At the GW (G0W0 from PBE) level, HfSiO4 (F-43m) (+1.2% uniaxial strain along [110]) shows a calculated band gap of 7.0 eV. Measurements on unstrained HfSiO4 (amorphous) find a band gap of 6.0 eV.

At the sX-LDA level, YB6 (Pm-3m) shows a density of states within about 0.2 eV of the Fermi level of 0.112 states/eV per atom.